DFT results

When the band of the antisymmetric C-H stretch of CH3 bonded to Al (8 modes per cell) at the reacting site after the step O-SiMe3* + Al2Me6 → O-Al2Me5* + SiMe4 (earlier: SiMe3(NMe2) binds at O-H and loses NMe2 as HNMe2) on (101)-oriented alpha-cristobalite SiO<sub>2</sub> with 4.9 Q3 Si-OH surface sites per nm² (1.6 nm² cell) is calculated with rev-vdW-DF2 (remark: the product may have lower forms), the d<sub>avg</sub> of the bonds involved in the stretching mode is 1.105 Å.